| formula | symmetry | system | method | remark | result |
|---|---|---|---|---|---|
| Ba₂CaAlGaP₄ | No. 8 | - | WC | doubtful: it includes the strain energy of another functional's geometry | ΔEf -0.95 eV atom⁻¹ |
| Mo₄Cr₉ | No. 166 | - | r²SCAN | - | cell volume per atom 12.9 Å3/atom |
| Zr₃MoC₂N₂ | No. 1 | neutral Zr-on-Mo antisite, supercell of 32 atoms | GGA-PBEsol | - | density of states within about 0.4 eV of the Fermi energy 0.302 states/eV per atom |
| hexagonal diamond silicon | - | substitutional Cd, 1 of 48 replaced | r²SCAN | doubtful: the moment doesn't fit the electron count, so bands are partly filled on this k-mesh | net μ_spin per cell 1.321 μB; maximum site-projected spin moment 0.102 μB |
| CsKPdH₂ | No. 107 | (110) slab, 6.0 Å slab | HSE | - | surface energy γ 0.14 J/m² |
| BiSF | No. 62 | Sn on the Bi site, 1 of 8 replaced | rVV10 | doubtful | net μ_spin per cell 0.353 μB; maximum site-projected spin moment 0.058 μB |
| MgPb₃S₄ | No. 12 | Ga on the Mg site, 1 of 6 replaced | HSE | doubtful: it includes the strain energy of another functional's geometry | substitution energy 2.77 eV |
| La2AgIn3 | P3m1 | (11-20) surface, 7.3 Å film | HSE | - | work function Φ 3.63 eV |
| Po₂Bi₂Se | No. 166 | Br on the Se site, 1 of 7 replaced | r²SCAN+D3(BJ) | - | a-axis length 4.404 Å; cell parameter along the c axis 30.80 Å; ⟨dNN⟩ (dopant site, 6-fold coordination) 3.259 Å; change in average atomic volume 0.588 % |
| pyrochlore-type indium disilicate | - | Ge on the O site (4-fold site), 1 of 28 replaced | DD-r²SCANH | - | calculated largest energy gap near the Fermi level 3.109 eV; calculated energy gap between occupied and unoccupied states 3.109 eV |
| Cs3AgF4 | Immm | - | r²SCAN | - | a-axis length 4.048 Å; lattice parameter b 6.904 Å; cell parameter along the c axis 13.88 Å |
| InSbGeTe₄ | No. 160 | two-dimensional crystal, 1L | r²SCAN+rVV10 | - | ΔEf -0.14 eV atom⁻¹ |